DFT-r2SCAN gives a Zn atom (with a share of the trapped electrons; neighbours O at 1.91 and 2.03 Å; nearest metal Ga at 2.51 Å; 1.72 Å from the defect) at an O vacancy (charge 0; the missing O was bonded to 2 In, 1 Ga and 1 Zn; nearest metals Ga at 1.6 Å, Zn at 1.7 Å, In at 2.5 Å, In at 3.2 Å and Ga at 3.8 Å) in low-density amorphous InGaZnO4 (5.24 g/cm³) (remark: such values missed their lab check; a learned potential made the glass) a ⁶⁷Zn NMR quadrupolar coupling parameter C_Q of 40.2 MHz and a η (EFG) of 0.52.